[r2SCAN] ScCoAl (Cmcm, no. 63): maximum atomic magnetic moment μ_max = 1.42 μ_B, magnetic polarization J = 0.00 T, absolute value of the spin polarization at EF = 0.00 %, FM stabilisation energy against the most favourable competing order = -28 meV per magnetic atom
[r2SCAN] Co2ZnGe (Fm-3m, no. 225): maximum atomic magnetic moment μ_max = 0.76 μ_B, magnetic polarization J = 0.00 T, absolute value of the spin polarization at EF = 0.00 %, FM stabilisation energy against the most favourable competing order = -34 meV per magnetic atom
[r2SCAN] TlCrS2 (R3m, no. 160) (remark: the magnetic order is undecided): maximum atomic magnetic moment μ_max = 2.82 μ_B, magnetic polarization J = 0.42 T, FM stabilisation energy against the most favourable competing order = 1 meV per magnetic atom [experimental value: TlCrS2 (phase not stated): saturation moment per atom = 0.497 μB (powder, 3 K)]
[r2SCAN] GdMgSn (I4/mmm): maximum atomic magnetic moment μ_max = 7.21 μ_B, magnetic polarization J = 0.00 T, absolute value of the spin polarization at EF = 0.00 %, FM stabilisation energy against the most favourable competing order = -25 meV per magnetic atom
[r2SCAN] Ti3S4 (C2/m, no. 12) (remark: the magnetic order is undecided): maximum atomic magnetic moment μ_max = 0.71 μ_B, magnetic polarization J = 0.12 T, absolute value of the spin polarization at EF = 34 %, FM stabilisation energy against the most favourable competing order = 1 meV per magnetic atom
[r2SCAN+U+rVV10] Fe3(PO4)2·8H2O (C2/m, no. 12) (remark: the magnetic order is undecided): maximum atomic magnetic moment μ_max = 3.49 μ_B, magnetic polarization J = 0.16 T, FM stabilisation energy against the most favourable competing order = -3 meV per magnetic atom [experimental value: ordered moment = 4.74 μB (vivianite, single crystal, for Fe, 4.2 K, Fe_II site at 0,0.3898,0, neutron diffraction)]
[r2SCAN] Ti2Fe4Al3 (P-3m1) (remark: the magnetic order is undecided): maximum atomic magnetic moment μ_max = 1.29 μ_B, magnetic polarization J = 0.10 T, absolute value of the spin polarization at EF = 97 %, FM stabilisation energy against the most favourable competing order = -56 meV per magnetic atom
[r2SCAN] FeIr4 (I4/m, no. 87): maximum atomic magnetic moment μ_max = 3.19 μ_B, magnetic polarization J = 0.00 T, absolute value of the spin polarization at EF = 0.00 %, FM stabilisation energy against the most favourable competing order = -24 meV per magnetic atom
[r2SCAN] SrCoRuO5 (C2/c, no. 15): maximum atomic magnetic moment μ_max = 2.57 μ_B, magnetic polarization J = 0.11 T
[r2SCAN] Ti2Mn (I4/mmm): maximum atomic magnetic moment μ_max = 0.62 μ_B, magnetic polarization J = 0.30 T, absolute value of the spin polarization at EF = 57 %, FM stabilisation energy against the most favourable competing order = -27 meV per magnetic atom
[HSE06+D3] CrO(PO4) (P4/n, no. 85) (remark: the magnetic order is undecided): maximum atomic magnetic moment μ_max = 0.80 μ_B, magnetic polarization J = 0.15 T, FM stabilisation energy against the most favourable competing order = 0.0 meV per magnetic atom
[r2SCAN] MnNiSi2 (P21): maximum atomic magnetic moment μ_max = 1.70 μ_B, magnetic polarization J = 0.00 T, absolute value of the spin polarization at EF = 0.00 %, FM stabilisation energy against the most favourable competing order = -29 meV per magnetic atom